crystal & case & method & remark & equilibrium trap charge state with the Fermi level at E$_v$ of Si$_{0.75}$Ge$_{0.25}$ [e] & charge state with the lowest formation energy for E$_F$ at the CBM of Si$_{0.75}$Ge$_{0.25}$ [e] \\
\hline
interstitial H near the interface of pseudomorphic Si on Si0.75Ge0.25(001) & 2.7 Å into the Si0.75Ge0.25 from interface 1, bonded to 2 Si at charge +1, bonded to 1 Si at charge -1 & HISS & one site in one model; shallow levels aren't counted & 1 & -1 \\
a Si vacancy near the interface of SiO2 on Si0.75Ge0.25(110) strained to Si & 2.9 Å into the Si0.75Ge0.25 from interface 1, at a site bonded to 2 Ge + 2 Si & TASK & one site in one model; shallow levels aren't counted; includes a wider rearrangement of the stack; its rebonding leaves an atom further out short of a bond & 0.00 & -2 \\